DFT results

ωB97X-D3(BJ) gives the reactant complex of the gas-phase ligand exchange WOF4 + SiH(CH3)3 → WH(O)F3 + SiF(CH3)3 (singlet) a Si–F separation for the bond created by the reaction of 3.15 angstrom and a Si-F MBO (bond formed on reaction) of 0.00. r²SCAN+rVV10 predicts that the band of the antisymmetric N-C stretch of CH3 bonded to N (3 modes per cell) at the reacting site after the step Zn-O-H* + Hf(NMe2)4 → Zn-O-Hf(NMe2)3* + HNMe2 (earlier: ZnMe2 binds at O-H and loses Me as CH4, then H2O replaces the grafted group's Me with OH, releasing CH4) on alpha-cristobalite SiO2 (101) surface carrying 4.9 × 10¹⁴ single silanols/cm² (computational cell 1.6 nm² in area) (remark: the product may have lower forms) has an average length of the bonds undergoing the stretching vibration of 1.455 angstrom, a Cartesian force constant of the bonded pair projected onto the bond axis of 20.1 eV/Å² and a relative weight of the specified vibration in the band of 78 %. harmonic transition-state theory on RPBE//rev-vdW-DF2 gives BH2OC(CF3)(CHC(CF3)(O))(ads) → BHOC(CF3)(CHC(CF3)(O))(ads) + H(ads) on Ir(111) (remark: a bond is so stretched that an adsorbate may be little more than its pieces; a lower, chelated state may have been missed; the path may not begin at the reactant's pose; no saddle was found on the path) a base-10 logarithm of the forward reaction rate constant in s⁻¹ at 200 °C of 12.9, a base-10 logarithm of the forward reaction rate constant in s⁻¹ at 300 °C of 13.0 and a base-10 logarithm of the forward reaction rate constant in s⁻¹ at 400 °C of 13.1. r²SCAN+rVV10 gives a shorted capacitor of polar (Pca21) Hf0.5Zr0.5O2 (001) between N-ended TiN(111) electrodes (6 cation planes thick, ordered alloy, rock-salt TiN strained to fit the film, abrupt single-domain model, polarization counted from cubic fluorite, planes counted from the interface that the polarization points away from) (remark: not checked against measurements; an electrode reconstructed) a Fermi-level density of states of cation layer 1 of 0.00018 per eV per cation, a Fermi-level density of states of cation layer 2 of 9.7e-06 per eV per cation, a Fermi-level density of states of cation layer 3 of 4e-06 per eV per cation, a Fermi-level density of states of cation layer 4 of 3.2e-05 per eV per cation, a Fermi-level density of states of cation layer 5 of 0.00028 per eV per cation and a Fermi-level density of states of cation layer 6 of 0.0043 per eV per cation. ωB97M-V//ωB97X-D3(BJ) predicts that the protolytic elimination of HCl from MoOCl4 + CH3CH2OH to form MoO(CH3CH2O)Cl3 in the gas phase has an Eckart κ(T) for the highest transition state at T = 100 °C of 1, an Eckart κ(T) for the highest transition state at T = 200 °C of 1, an Eckart κ(T) for the highest transition state at T = 300 °C of 1 and an Eckart κ(T) for the highest transition state at T = 400 °C of 1. RPBE//rev-vdW-DF2 predicts that H2O* decomposition to OH* and H* on the (111) face of rhodium carrying 1.9 acetylacetonate groups per square nanometer (1.57 nm² cell, acac: acetylacetonate) has an Ea from the adsorbed reactant of 1.09 eV and a reverse reaction barrier with respect to separately adsorbed products of 0.77 eV. GGA-PBEsol gives the band of the bend of CH bonded to two C and Ru (mixed with the skeletal bend at Ru bonded to 10 C; skeletal bend at CH bonded to two C and two Ru; the 6th highest in wavenumber of 6 such; one mode per cell) at the reacting site after the step RuCp2 → C10H9Ru* + H* (RuCp2 dissociates at a C-H bond of a ring) on Ru(0001) (clean) (computational cell 1.0 nm² in area) (remark: such values missed their lab check in r2SCAN+rVV10; the product may have lower forms) an ω_harm of 771 1/cm. r²SCAN+rVV10 predicts that the band of the antisymmetric Mo-O stretch of O bonded to Hf and Mo (one mode per cell) at the reacting site after the step O-H* + MoO2Cl2 → O-MoO2Cl* + HCl on amorphous HfO2 with 6.7 OH per nm² (1.2 nm² cell) (remark: not checked against measurements; one small patch, and a learned potential made the glass; the product may have lower forms) has an IIR per cell (E ⊥ surface) of 9.4 km/mol.